DFT results

With HSE06, we obtain for Re incorporated on the Mg sublattice in rock-salt MgO (charge +2, spin 3/2, about Oh symmetry, nucleus: Mg with 6 O at 2.05 to 2.15 Å, 3.04 Å from the atom with the most spin, mean of 12 alike) a quadrupole coupling eQVzz/h of ²⁵Mg of -2.17 MHz, a field-gradient asymmetry η of 0.44, a net spin on the atom (in its Voronoi cell) of 0.002 electrons and a net s spin on the atom (in its PAW sphere) of 0.001 electrons.